Calculated properties

formula; system; theory; remark; E_B(O 1s) (adsorbate-free surface E_vac = 0, calibrated to one experimental line) [eV]; O 1s chemical shift referenced to the substrate's own O 1s line [eV]; initial-state contribution to the O 1s core-level shift relative to the substrate peak [eV]; final-state component of the O 1s CLS (referenced to the substrate line) [eV]
α-quartz SiO2(10-10) with 7.6 vicinal silanols per nm²; "surface O atom (bonded to H and Si, and to In of the adsorbate; donating an H bond to O; level with the adsorbate-free surface's top heavy atom) beside the adsorbed product of the step O-H* + InMe3 → O-InMe2* + CH4, coverage 0.76 per nm²"; r2SCAN ΔSCF on r2SCAN+rVV10 geometries; "its lab check passed, but had no case like this; the product may have lower forms"; 538.73; 0.61; 0.55; 0.06